Computed values

According to r²SCAN, orthorhombic In3GeO6 [#36] has an intraband plasma frequency of 3.12 eV, a root-mean-square Fermi velocity of 7.09 ×10⁵ m/s, a bulk resistivity × electron mean free path of 36.5 ×10⁻¹⁶ Ω m², a min. plasma freq. of 2.79 eV, a Drude plasma energy (maximum over directions) of 3.59 eV and a figure of merit ρλ along the optimal transport axis of 28.9 ×10⁻¹⁶ Ω m².